Simulation summary

TiVSi4 in P6422, temperature: 1600 by PET-MAD => spread in axial thermal expansivity (largest minus smallest) from 300 to 1600 K, by molecular dynamics with a foundation-model potential 4.1 ppm/°C
HfMn4Si3 in Cmcm, element: N by DFT-r2SCAN => calculated bandgap of the N-filled structure 0.00 eV
BaCrS3 in P212121 by DFT-r2SCAN (remark: the magnetic order is undecided) => net spin moment 0.40 Bohr magnetons per atom
K2Cd4MnO4(ClO4)(OH)8 in P1 by DFT-r2SCAN => mass density 3.56 g/cc, formation energy with respect to competing phases 38 meV/atom, cohesion energy 3.46 eV per atom
Mn6Fe in I4/mmm by DFT-r2SCAN => E_f 0.03 eV per atom
Ag2RhSiSe5 in P21 by r²SCAN+rVV10 => cell volume per atom 22.4 Å^3/atom
CaNi4O6 in Cmcm by r²SCAN+U => bulk modulus B 170 GPa
MgTaSbO6 in Pbcn by r²SCAN+rVV10 => E_f -2.59 eV per atom
Yb2Si in Fm-3m, U: 9, valence: 2 by r²SCAN+U, with Yb²⁺ and U = 9 eV => energy position of the topmost occupied 4f state from r²SCAN+U -2.3 eV
La4GdO7 in R-3m by DFT-HSE06 => calculated electronic band gap 0.47 eV
BaP2 in P21/m by DFT-r2SCAN => net spin moment 0.00 Bohr magnetons per atom
Bi17W3O33 in P1 by r²SCAN+U (remark: the magnetic order is undecided) => largest local moment 0.35 μ_B, spontaneous magnetization 0.01 T, magnetic energy difference ΔE = E_other − EFM (lowest-energy other order) 0.0 meV per magnetic atom
Mn22AgB6 in Fm-3m by DFT-r2SCAN => mass density 6.96 g/cc, cohesion energy 3.96 eV per atom, DOS at the Fermi level 0.551 per eV per atom
PdAgGa2 in Pmc21 by DFT-r2SCAN => mass density 8.88 g/cc, formation energy with respect to competing phases 40 meV/atom, cohesion energy 3.47 eV per atom, DOS at the Fermi level 0.26 per eV per atom
FePd6AlB in P4/n by DFT-r2SCAN => net spin moment 0.00 Bohr magnetons per atom
FrRbRaSrBi2 in Pmc21, (011) surface by DFT-r2SCAN => E_surf 0.30 J/m²
Th5Pt4Cd in P4/m by DFT-r2SCAN => net spin moment 0.00 Bohr magnetons per atom
CuPt3CrS5 in P-1 by r²SCAN+rVV10 => mass density 8.13 g/cc, formation energy with respect to competing phases 57 meV/atom, cohesion energy 4.73 eV per atom
AuIrO4 in C2/m by r²SCAN+rVV10 => E_f -0.50 eV per atom
CaCuSnS2 in R-3m by DFT-r2SCAN => net spin moment 0.00 Bohr magnetons per atom
Al2CO in I-42d by DFT-r2SCAN => mass density 3.05 g/cc, formation energy with respect to competing phases 102 meV/atom, cohesion energy 5.82 eV per atom; vs lab value: Al2CO (wurtzite, P63mc): density = 3.09 g/cm³ (X-ray density)
Li2Ti2Tc2O9 in P-3c1 by DFT-r2SCAN => E_f -2.42 eV per atom
Fe2Co3In in P-3m1, double counting: fixed, bands: pbesol, kelvin: 600 by PBEsol+DMFT at 600 K with a fixed double counting, paramagnetic => band gap of the paramagnetic state from DMFT 0.0 eV, largest dynamically screened local magnetic moment along a single axis in the paramagnetic phase (DMFT) 2.58 μ_B, largest instantaneous local magnetic moment along one axis from DMFT 2.79 μ_B
La2I3Br2 in P21/m by r²SCAN+D4 => energy required to liberate iodine as a solid 2.25 eV per I atom
Na3Sr5Nb4V4O24 in C2 by DFT-r2SCAN => net spin moment 0.12 Bohr magnetons per atom
Au2O3Se3S in P1 by r²SCAN+rVV10 => E_f -0.53 eV per atom
AlC in P42/mnm by r²SCAN+rVV10 => mass density 2.83 g/cc, formation energy with respect to competing phases 328 meV/atom, cohesion energy 5.60 eV per atom
V(AsO4)F in P41 by r²SCAN+U+rVV10 (remark: the magnetic order is undecided) => largest local moment 0.79 μ_B, spontaneous magnetization 0.00 T, magnetic energy difference ΔE = E_other − EFM (lowest-energy other order) 0.0 meV per magnetic atom
Zn2Sc2O5 in Pc by DFT-r2SCAN => calculated Eg^dir 1.69 eV
Mn2SnSb in Pnma by DFT-r2SCAN => largest local moment 3.72 μ_B, spontaneous magnetization 0.95 T, absolute value of the spin polarization at EF 17 %, magnetic energy difference ΔE = E_other − EFM (lowest-energy other order) 95 meV per magnetic atom
CoIrO3 in Pmn21 by r²SCAN+U => cell volume per atom 11.1 Å^3/atom
TiWSn2 in P-1 by DFT-r2SCAN => mass density 9.55 g/cc, formation energy with respect to competing phases 107 meV/atom, cohesion energy 4.88 eV per atom, DOS at the Fermi level 0.58 per eV per atom